Simulation summary

formula, system, method, remark, iridium 4f7/2 electron binding energy below the Fermi level after calibration against a single experimental peak [eV], Ir 4f7/2 relative binding energy (substrate line set to zero) [eV], initial-state contribution to the Ir 4f7/2 core-level shift relative to the substrate peak [eV], Ir 4f7/2 core-level shift from the substrate line (final-state part only) [eV]
"Ir(111), with a quarter layer of O in fcc hollows (2×2)", "surface Ir atom (bonded to 9 Ir, and to C of the adsorbate; 1.2 Å below the adsorbate-free surface's top heavy atom; one of 2 alike) beside reacted GaMe3 (split into CH3Ga (on Ir) and 2 × CH3 (on Ir)), coverage 0.98 per nm²", r2SCAN ΔSCF on r2SCAN+rVV10 geometries, "its lab check passed, but had no case like this; other products may be lower", 60.37, -0.44, -0.55, 0.11